DFT results

an isolated pair of neutral Ar and Rb atoms (lowest electronic state found) was studied in scalar-relativistic r²SCAN, where its energy gap between the two lowest electronic configurations found at 0.45 Å equals 0.54 eV, its energy gap between the two lowest electronic configurations found at 0.6 Å equals 0.61 eV, its energy gap between the two lowest electronic configurations found at 0.9 Å equals 0.45 eV, its energy gap between the two lowest electronic configurations found at 1 Å equals 0.91 eV, its energy gap between the two lowest electronic configurations found at 1.1 Å equals 0.41 eV and its energy gap between the two lowest electronic configurations found at 1.2 Å equals 0.31 eV.